| crystal | symmetry | theory | result |
|---|---|---|---|
| intermetallic CaAg₄Ga | F4̄3m, cubic | r²SCAN | plasma frequency 5.48 eV; rms band velocity at the Fermi level 7.21 ×10⁵ m/s; ρλ 12.7 ×10⁻¹⁶ Ω m² |
| intermetallic Ca₂Pt₅Ag₅ | Pmmm, orthorhombic | r²SCAN | plasma frequency 4.48 eV; rms band velocity at the Fermi level 6.77 ×10⁵ m/s; ρλ 17.5 ×10⁻¹⁶ Ω m²; lowest plasma frequency ω_p 4.12 eV; ω_p,max 4.72 eV; resistivity × MFP along the best axis 15.9 ×10⁻¹⁶ Ω m² |
| aluminum chromium sulfide AlCr₄S₈ | F4̄3m, cubic | r²SCAN | EFG tensor eigenvalue V_zz for Al 0.00 ×10²¹ V/m²; EFG tensor eigenvalue V_zz for Cr -0.31 ×10²¹ V/m²; EFG asymmetry parameter η at the Cr site 0.00; Cr quadrupolar coupling constant C_Q (absolute value) 1.14 MHz; position of the highest-frequency peak in the chromium NQR spectrum 0.569 MHz |
| intermetallic Y₄Ni₂Zn₃ | P2/m, monoclinic | r²SCAN | incompressibility 67 GPa |
| SrGaMoO5 | C2/c | r2SCAN+U | AFM ordering temperature (T_N) 23 K; T_MFA 83 K; θ_CW 76 K; spin wave (SW) bandwidth W_SW 86 meV; highest magnon speed 5.0 km s⁻¹; slowest magnon speed 0.89 km s⁻¹ |
| Ag7Zn3Al2 | P-1 | r²SCAN | g(E_F) 0.24 per eV per atom |
| Y6CoSb2 | P-62m | r2SCAN+rVV10 | log-log slope of magnetic moment versus volume 0.49; bulk modulus under hydrostatic loading 64.0 GPa |
| lithium ytterbium aluminum chloride LiYbAlCl₆ | P3̄1c, trigonal | r2SCAN shifted to the HSE06 gap + SOC | n(0) 1.77; clamped-ion dielectric permittivity ε(∞) 3.14; RI at 589 nm 1.83; static electronic birefringence 0.007; optical birefringence at 589 nm 0.013; Abbe number V_d 9.5 |
| MgHg3S4 | P-43m | r2SCAN+rVV10 | avg. Bader charge (Mg) 1.67 e; avg. Bader charge (Hg) 0.59 e; avg. Bader charge (S) -0.86 e |
| intermetallic SrNiSn | P4/nmm, tetragonal | r²SCAN | Ni quadrupolar coupling constant C_Q (absolute value) 0.378 MHz; position of the highest-frequency peak in the nickel NQR spectrum 0.189 MHz; EFG tensor eigenvalue V_zz for Sn 3.04 ×10²¹ V/m²; EFG asymmetry parameter η at the Sn site 0.00 |
| PF₅ | I4/m, tetragonal | r2SCAN+rVV10 | ratio of bulk to shear moduli (K/G) 1.40; P-wave velocity V_P 4.07 km s⁻¹; shear wave velocity 2.46 km s⁻¹; v_m 2.72 km s⁻¹; Debye temperature 362 K; minimum lattice contribution to the thermal conductivity 1.0 W/mK |
| sodium scandium chromium telluride Na₃Sc₃CrTe₈ | R3̄m, rhombohedral | r2SCAN+rVV10 | Sc-3d N(E_F) per eV per Sc atom 0.077; Cr-3d N(E_F) per eV per Cr atom 0.10; Te-5s N(E_F) per eV per Te atom 0.002; Te-5p N(E_F) per eV per Te atom 0.26 |
| intermetallic CaNiAl₉ | P6₃/mmc, hexagonal | r²SCAN | first-neighbor distance r(Ni–Al) 2.46 Å; first-neighbor distance r(Ca–Al) 3.29 Å |
| NaGd(SeO₄)₂ | P1̄, triclinic | r2SCAN shifted to the HSE06 gap | threshold energy for direct absorption of 1 per micrometer 5.99 eV; computed absorption edge offset above E_g 0.25 eV; threshold energy for direct absorption of 10 per micrometer 6.79 eV; direct absorption coefficient at 589 nm 0.00 per μm; ideal PCE at 0.5 μm absorber thickness (direct transitions only) 0.0 % |
| CsAs2Se4 | P-1 | r2SCAN+rVV10 | m_e* (DOS) 1.2 m_0; N_c at 300 K 3.4e+19 cm⁻³; CB1–CB2 separation 0.10 eV; effective hole mass 1.3 m_0; effective hole mass for density of states calculations 2.1 m_0; VB effective density of states at 300 K 7.7e+19 cm⁻³ |
| intermetallic MgRhPt | Imma, orthorhombic | r²SCAN | interband contribution to ε_2 at 0.5 eV 113; interband contribution to ε_2 at 0.75 eV 80; interband contribution to ε_2 at 1 eV 58; interband contribution to ε_2 at 1.25 eV 39; interband contribution to ε_2 at 1.5 eV 34; interband contribution to ε_2 at 2 eV 20 |
| CaMg3Zn3 | P21/m | r²SCAN | g(E_F) 0.40 per eV per atom |
| intermetallic ScPd₄Au₃ | I4/mmm, tetragonal | r²SCAN | 11 component of the elastic stiffness tensor in Voigt notation 207 GPa; 12 component of the elastic stiffness tensor in Voigt notation 120 GPa; 13 component of the elastic stiffness tensor in Voigt notation 148 GPa; 33 component of the elastic stiffness tensor in Voigt notation 196 GPa; 44 component of the elastic stiffness tensor in Voigt notation 71.8 GPa; 66 component of the elastic stiffness tensor in Voigt notation 51.0 GPa |
| KCrW2O8 | P-3m1 | HSE06 | computed E_g 4.67 eV |
| barium indium osmium oxide Ba₂InOsO₆ | Fm3̄m, cubic | r²SCAN | m_e* (DOS) 3.0 m_0; N_c at 300 K 1.3e+20 cm⁻³; energy separation to the next conduction band of the same spin 0.22 eV; effective hole mass 2.0 m_0; effective hole mass for density of states calculations 3.1 m_0; VB effective density of states at 300 K 1.4e+20 cm⁻³ |
| LaScIr | P4/nmm | r²SCAN | D_calc 8.73 g cm⁻³ |
| intermetallic TiMnCoPt | Pmmm, orthorhombic | r²SCAN | E_f -0.58 eV per atom |
| tin fluoride SnF₄ | Ccce, orthorhombic | HSE06 | computed direct gap E_g^dir 5.52 eV; computed energy gap including spin-orbit interaction 5.52 eV; computed direct gap E_g,dir with spin-orbit coupling included 5.52 eV |
| K₂Po(OH)₆ | R3̄, rhombohedral | r²SCAN | splitting of the top two valence bands 1.79 eV |